formula	symmetry	theory	result	measured
CaCdUF$_8$	#119	r2SCAN+U	electron effective mass m$_n$* (density of states) 17 m₀; CB effective density of states at 300 K 1.8e+21 cm^-3; spacing of the two lowest conduction bands in the spin channel of the CBM 0.16 eV; energy separation to the opposite-spin conduction band minimum 1.07 eV; hole effective mass 26 m₀; effective hole mass for density of states calculations 21 m₀	-
Pr7Co6Al7	P4/mbm	r²SCAN	worst-axis ρ$_{0λ}$ 66.6 ×10⁻¹⁶ Ω m²	-
V2Au	C2/m	r²SCAN	highest spin moment in any atom-centred sphere 1.35 μB	-
Pd$_2$PtSn$_4$	#166	r²SCAN	reflection dip wavelength λ$_{dip}$ 650 nm; reflectance R(λ$_{dip}$) 57 %	-
CuMg14ZnO16	Pmmm	HSE06	calculated E$_{gap}$ 3.05 eV	-
La$_2$Cu$_3$Ga$_4$Al	#115	r²SCAN	width of the photon-energy range with hyperbolic dispersion 0.00 eV; average interband ε₂ between 800 and 2500 nm 28	-
diyttrium trisulfide	#15	r2SCAN+rVV10	enthalpy of formation -2.38 eV/atom	Y2S3 (P21/m): formation enthalpy = -1180 kJ/mol (298 K)
Ba$_3$Zn$_2$	#127	r²SCAN	mean Bader basin volume V$_{Bader}$ of Ba 38.4 Å^3; mean Bader basin volume V$_{Bader}$ of Zn 40.8 Å^3	-
Ba$_2$Zn$_3$Al$_4$Si	#115	r²SCAN	mean Bader basin volume V$_{Bader}$ of Ba 26.0 Å^3; mean Bader basin volume V$_{Bader}$ of Zn 23.8 Å^3; mean Bader basin volume V$_{Bader}$ of Al 17.1 Å^3; mean Bader basin volume V$_{Bader}$ of Si 29.1 Å^3	-
TlVCl$_4$	#141	r2SCAN+U+rVV10	electron effective mass 8.30 m₀	-
Ti$_8$Ni$_3$Ru	#123	r²SCAN	Ti 3d contribution to N(E$_F$) in states per eV per Ti atom 0.71; Ni 3d contribution to N(E$_F$) in states per eV per Ni atom 0.44; Ru 4d contribution to N(E$_F$) in states per eV per Ru atom 0.31	-
Sr6SnSi2	Immm	HSE06	calculated E$_{gap}$ 0.00 eV	-
C$_{12}$H$_{12}$IN$_3$O	#2	r2SCAN+rVV10	energy separation ΔE to the next valence band 0.11 eV	-
CaLa4Al5	P4/mmm	r²SCAN	perceptual lightness L* 82; a* coordinate in CIELAB color space 0.00; yellowness (b*) -5; metric chroma C*$_{ab}$ 5	-
Ba$_2$Pt$_4$Sn$_3$Ge	#115	r²SCAN	density of states at the Fermi energy including spin-orbit interaction 0.47 per eV per atom	-
Ca$_3$Fe$_4$Si$_4$	#217	r²SCAN	Ca 3d contribution to N(E$_F$) in states per eV per Ca atom 0.26; Fe 3d contribution to N(E$_F$) in states per eV per Fe atom 1.33; Si 3p contribution to N(E$_F$) in states per eV per Si atom 0.31	-
Na3Sr(CO3)(PO4)	P21	r²SCAN	elastic tensor component C$_{11}$ 109 GPa; elastic tensor component C$_{12}$ 26.5 GPa; elastic tensor component C$_{13}$ 38.3 GPa; elastic tensor component C$_{22}$ 99.3 GPa; elastic tensor component C$_{23}$ 31.9 GPa; elastic tensor component C$_{33}$ 105 GPa	-
Ru$_4$InSb$_{12}$	#204	r²SCAN	perceptual lightness L* 76; a* coordinate in CIELAB color space 0.00; yellowness (b*) -5; metric chroma C*$_{ab}$ 5	-
AgNi$_2$CoF$_8$	#65	r2SCAN+U	compression modulus 112 GPa	-
caesium	#229	r²SCAN	enthalpy of formation 0.00 eV/atom	-
KNa4CuO2Se	P4/mmm	r²SCAN	electron effective mass 0.77 m₀	-
Mg2Ir3Ge	R-3m	r²SCAN	absorptive part of the interband relative permittivity at 3 eV 13; absorptive part of the interband relative permittivity at 5 eV 5.3	-
MgRuGa$_5$	#123	r²SCAN	electron occupation of the 4d subshell per ruthenium atom 7.6; Ru 4d-band center vs. E$_F$ (occupied states) -2.30 eV; electron occupation of the 4s subshell per gallium atom 1.1; Ga 4s-band center vs. E$_F$ (occupied states) -6.42 eV; electron occupation of the 4p subshell per gallium atom 2.1; Ga 4p-band center vs. E$_F$ (occupied states) -3.78 eV	-
cesium hexafluoroosmate(IV)	#139	r²SCAN	electron occupation of the 5p subshell per cesium atom 6.0; cesium 5p band centre (filled states only, valence band top at zero) -8.15 eV; electron occupation of the 5d subshell per osmium atom 5.4; osmium 5d band centre (filled states only, valence band top at zero) -4.04 eV; electron occupation of the 2p subshell per fluorine atom 5.6; fluorine 2p band centre (filled states only, valence band top at zero) -5.57 eV	-